When the band of the N-C stretch of CH2 bonded to C and N (mixed with the N-C stretch of CH3 bonded to N; one mode per cell) at the reacting site before the step O-H* + (O)2Hf(NEtMe)2* → (O)3Hf(NEtMe)* + HNEtMe (earlier: Hf(NEtMe)4 binds at O-H and loses NEtMe as HNEtMe, then the grafted group loses NEtMe as HNEtMe to another O-H) on amorphous SiO2 with 4.1 OH per nm² (1.5 nm² cell) is calculated with DFT-PBEsol (remark: not checked against measurements; one small patch, and a learned potential made the glass; rough, from few k-points), the IR intensity per cell summed over both in-plane directions is 72 km/mol.